Computed values

Calculations on the (11-1) facet of monoclinic W₂HfO₆ in P2₁/c with RPBE yield a non-dissociative CH₄ adsorption energy with the RPBE functional of -0.14 eV.